Computed values

## RbEu$_2$Br$_5$ in I4/mcm
r²SCAN+rVV10 results
energy of formation: -2.26 eV/atom

## BaIn2Ga2 in I4/mmm
r²SCAN results
nearest neighbours (In–Ga): 2.80 Å
nearest neighbours (Ba–In): 3.73 Å

## Sc$_6$C$_2$NSe$_3$ in C2/m
r²SCAN results
resistivity times mean free path along worst axis: 38.1 ×10⁻¹⁶ Ω m²

## Mg$_2$Rh$_{12}$P$_7$ in P-6
r²SCAN results
resistivity times mean free path along worst axis: 54.8 ×10⁻¹⁶ Ω m²

## Ca2Zn2Ga in C2/c
r²SCAN results
interband ε2 (0.5 eV): 62
interband ε2 (0.75 eV): 57
interband ε2 (1 eV): 49
interband ε2 (1.25 eV): 36
interband ε2 (1.5 eV): 28
interband ε2 (2 eV): 15

## Mg$_2$GaAs in Cm
r²SCAN results
absorption of a small sphere in water (400 to 700 nm): 10 μm²/μm³
absorption of a small sphere in water (700 to 1350 nm): 3.5 μm²/μm³

## La$_2$CoGaSn in P4/mmm
r²SCAN results
energy of formation: -0.53 eV/atom

## RbCuPS$_4$ in I4/mcm
r²SCAN+rVV10 results
mean Bader charge (Rb): 0.84 e
mean Bader charge (Cu): 0.72 e
mean Bader charge (P): 1.57 e
mean Bader charge (S): -0.78 e

## K2Ca2OsO6 in C2/m
r²SCAN shifted to the HSE06 gap results
theoretical onset above band gap: 0.03 eV
onset of direct absorption at 10 per μm: 1.57 eV
direct absorption at 589 nm: 0.019 per μm
efficiency of an ideal solar cell 0.5 μm thick by direct absorption: 14.9 %

## Rh2ZrGa in I4/mmm
r²SCAN results
field gradient Vzz (Ga): -0.11 ×10²¹ V/m²
field gradient's asymmetry (Ga): 0.00
quadrupole coupling size (Ga): 0.436 MHz
highest NQR line (Ga): 0.218 MHz

## Na$_4$IrO$_4$ in I4/m
r²SCAN shifted to the HSE06 gap results
refractive index at 589 nm (across c): 2.34
refractive index at 589 nm (along c): 1.82

## Pr$_3$Al$_4$AmO$_{12}$ in C2
r²SCAN results
site moments without 4f moments (Am): 5.51 μB